First-principles data

formula  space group  functional  computed E_g [eV]
LiTi2Cl6  C2/m, No. 12  r2SCAN+U+rVV10  0.75